Task: estimate the CCSD(T)//ωB97X-D3(BJ) result for the gas-phase dissociative electron attachment e⁻ + AlCl2(dmae) → AlCl2⁻ + dmae (dmae: 2-dimethylaminoethoxo) (remark: not checked against measurements).
Answer: thermochemical threshold energy at 0 K 3.96 eV

Task: estimate the ωB97M-V//ωB97X-D3(BJ) result for the gas-phase dissociative electron attachment e⁻ + ScH(NMe2)2 → ScH(NMe2) + NMe2⁻ (remark: not checked against measurements).
Answer: thermochemical threshold energy at 0 K 3.36 eV

Task: estimate the CCSD(T)//ωB97X-D3(BJ) result for the gas-phase dissociative ionization e⁻ + BCl2(StBu) → BCl(StBu) + Cl⁺ + 2 e⁻ (remark: not checked against measurements).
Answer: thermochemical threshold energy at 0 K 17.81 eV

Task: estimate the PBE0-D3(BJ)//ωB97X-D3(BJ) result for the gas-phase dissociative ionization e⁻ + MgCpPh → MgPh⁺ + Cp + 2 e⁻ (remark: not checked against measurements).
Answer: thermochemical threshold energy at 0 K 10.13 eV

Task: estimate the ωB97M-V//ωB97X-D3(BJ) result for the gas-phase ion-pair formation e⁻ + Si(NMe2)3(OH) → Si(NMe2)2(OH)⁻ + NMe2⁺ (rearranged) + e⁻ (remark: not checked against measurements).
Answer: thermochemical threshold energy at 0 K 8.91 eV

Q: What does B2GP-PLYP-D3(BJ)//ωB97X-D3(BJ) give for the gas-phase dissociative ionization e⁻ + BCpMe2 → BCpMe + CH3⁺ + 2 e⁻ (remark: not checked against measurements)?
A: The thermochemical threshold energy at 0 K is 13.86 eV.

Task: estimate the CCSD(T)//ωB97X-D3(BJ) result for the electron-attachment-induced fragmentation of vapor-phase WClBr4 into WClBr3⁻ and neutral Br (remark: not checked against measurements; a large triples correction).
Answer: thermochemical threshold energy at 0 K -0.34 eV

Q: What does CCSD(T)//ωB97X-D3(BJ) give for the gas-phase dissociative ionization e⁻ + SiCl3(OSiMe3) → SiCl2(OSiMe3) + Cl⁺ + 2 e⁻ (remark: not checked against measurements)?
A: The thermochemical threshold energy at 0 K is 17.74 eV.

Q: What does PBE0-D3(BJ)//ωB97X-D3(BJ) give for the gas-phase dissociative ionization InCl2(hmds) + e⁻ → InCl2 + hmds⁺ (rearranged) + 2 e⁻ (hmds: bis(trimethylsilyl)amido) (remark: not checked against measurements)?
A: The thermochemical threshold energy at 0 K is 8.80 eV.

Task: estimate the ωB97M-V//ωB97X-D3(BJ) result for the gas-phase ion-pair formation e⁻ + YCp2H → YCp2⁺ + H⁻ + e⁻ (remark: not checked against measurements).
Answer: thermochemical threshold energy at 0 K 7.19 eV

Q: What does PBE0-D3(BJ)//ωB97X-D3(BJ) give for the gas-phase dissociative ionization e⁻ + S(OEt)2 → S(OEt)⁺ + OEt + 2 e⁻ (remark: not checked against measurements; a structure keeps a stray imaginary mode)?
A: The thermochemical threshold energy at 0 K is 11.13 eV.

Q: What does CCSD(T)//ωB97X-D3(BJ) give for the gas-phase dissociative ionization e⁻ + VH(vinyl)3 → V(vinyl)3 + H⁺ + 2 e⁻ (remark: not checked against measurements; some of this molecule's thresholds have a large triples correction)?
A: The thermochemical threshold energy at 0 K is 15.71 eV.

Q: What does B2GP-PLYP-D3(BJ)//ωB97X-D3(BJ) give for the gas-phase ion-pair formation e⁻ + GaCl2(hfac) → GaCl2⁺ + hfac⁻ + e⁻ (hfac: hexafluoroacetylacetonato) (remark: not checked against measurements)?
A: The thermochemical threshold energy at 0 K is 8.59 eV.

Q: What does r2SCAN-D4//ωB97X-D3(BJ) give for the gas-phase dissociative electron attachment e⁻ + Sb(OH)(OiPr)2 → Sb(OH)(OiPr)⁻ + OiPr (remark: not checked against measurements)?
A: The thermochemical threshold energy at 0 K is 2.12 eV.

Q: What does PBE0-D3(BJ)//ωB97X-D3(BJ) give for the gas-phase dissociative ionization e⁻ + MoCl4(thf)2 → MoCl4(thf) + THF⁺ + 2 e⁻ (thf: tetrahydrofuran) (remark: not checked against measurements)?
A: The thermochemical threshold energy at 0 K is 9.77 eV.

Q: What does CCSD(T)//ωB97X-D3(BJ) give for the gas-phase dissociative electron attachment e⁻ + GaBr3(OMe2) → GaBr2(OMe2) + Br⁻ (remark: not checked against measurements)?
A: The thermochemical threshold energy at 0 K is 0.55 eV.

Task: estimate the CCSD(T)//ωB97X-D3(BJ) result for e⁻ + La(t-Bu)Cl2 → [La(t-Bu)Cl2]⁻* → LaCl2 + t-Bu⁻, gas phase (remark: not checked against measurements).
Answer: thermochemical threshold energy at 0 K 2.61 eV

Task: estimate the r2SCAN-D4//ωB97X-D3(BJ) result for the gas-phase dissociative electron attachment e⁻ + MnCp(CO)(CNMe) → Mn(CO)(CNMe)⁻ + Cp (CNMe: methyl isocyanide) (remark: not checked against measurements; a ground state's spin is unsure).
Answer: thermochemical threshold energy at 0 K 2.86 eV

Q: What does B2GP-PLYP-D3(BJ)//ωB97X-D3(BJ) give for the gas-phase ion-pair formation e⁻ + Te(NH2)(NHtBu) → Te(NHtBu)⁺ + NH2⁻ + e⁻ (remark: not checked against measurements; a ground state's spin is unsure)?
A: The thermochemical threshold energy at 0 K is 8.96 eV.

Q: What does CCSD(T)//ωB97X-D3(BJ) give for the gas-phase ion-pair formation e⁻ + Hf(NMe2)(OEt) → Hf(OEt)⁺ + NMe2⁻ + e⁻ (remark: not checked against measurements; spin-contaminated)?
A: The thermochemical threshold energy at 0 K is 9.52 eV.

Task: estimate the CCSD(T)//ωB97X-D3(BJ) result for the gas-phase dissociative electron attachment e⁻ + AsMe2(SiMe3) → AsMe2⁻ + SiMe3 (remark: not checked against measurements).
Answer: thermochemical threshold energy at 0 K 2.14 eV

Task: estimate the PBE0-D3(BJ)//ωB97X-D3(BJ) result for the gas-phase dissociative electron attachment e⁻ + BMe3(SMe2) → BMe2(SMe2) + CH3⁻ (remark: not checked against measurements).
Answer: thermochemical threshold energy at 0 K 3.67 eV

Q: What does B2GP-PLYP-D3(BJ)//ωB97X-D3(BJ) give for the gas-phase dissociative ionization e⁻ + Mg(EtCp)(NH2) → Mg(NH2) + EtCp⁺ + 2 e⁻ (remark: not checked against measurements; a ground state's spin is unsure)?
A: The thermochemical threshold energy at 0 K is 11.31 eV.

Task: estimate the CCSD(T)//ωB97X-D3(BJ) result for the gas-phase dissociative electron attachment e⁻ + MoCp(OH)2 → Mo(OH)2 + Cp⁻ (remark: not checked against measurements; a ground state's spin is unsure).
Answer: thermochemical threshold energy at 0 K 1.86 eV

Q: What does CCSD(T)//ωB97X-D3(BJ) give for the gas-phase dissociative ionization e⁻ + Nb(NtBu)Cl → NbCl⁺ + NtBu + 2 e⁻ (remark: not checked against measurements; some of this molecule's thresholds have a large triples correction)?
A: The thermochemical threshold energy at 0 K is 12.90 eV.

Q: What does r2SCAN-D4//ωB97X-D3(BJ) give for the gas-phase dissociative ionization e⁻ + LaCp2H → LaCp2⁺ + H + 2 e⁻ (remark: not checked against measurements)?
A: The thermochemical threshold energy at 0 K is 7.48 eV.

Task: estimate the B2GP-PLYP-D3(BJ)//ωB97X-D3(BJ) result for the gas-phase ion-pair dissociation e⁻ + LaCl3(CO) → LaCl2(CO)⁺ + Cl⁻ + e⁻ (remark: not checked against measurements).
Answer: thermochemical threshold energy at 0 K 7.64 eV

Task: estimate the CCSD(T)//ωB97X-D3(BJ) result for the gas-phase ion-pair formation e⁻ + GeCl3(NMe2) → GeCl3⁻ + NMe2⁺ (rearranged) + e⁻ (remark: not checked against measurements).
Answer: thermochemical threshold energy at 0 K 5.14 eV

Q: What does PBE0-D3(BJ)//ωB97X-D3(BJ) give for the gas-phase dissociative electron attachment e⁻ + MgCp2(OH2) → MgCp(OH2) + Cp⁻ (remark: not checked against measurements)?
A: The thermochemical threshold energy at 0 K is 1.50 eV.

Q: What does B2GP-PLYP-D3(BJ)//ωB97X-D3(BJ) give for the gas-phase dissociative ionization e⁻ + Mg(SiMe3)Cl → Mg(SiMe3)⁺ + Cl + 2 e⁻ (remark: not checked against measurements)?
A: The thermochemical threshold energy at 0 K is 10.54 eV.

Q: What does PBE0-D3(BJ)//ωB97X-D3(BJ) give for the gas-phase dissociative ionization e⁻ + ScEt2(OH) → ScEt(OH) + C2H5⁺ + 2 e⁻ (remark: not checked against measurements)?
A: The thermochemical threshold energy at 0 K is 10.86 eV.

Q: What does CCSD(T)//ωB97X-D3(BJ) give for dissociative electron ionisation of an isolated WFCl5 molecule into WCl5⁺, atomic fluorine and 2 outgoing electrons (remark: not checked against measurements; some of this molecule's thresholds have a large triples correction)?
A: The thermochemical threshold energy at 0 K is 12.35 eV.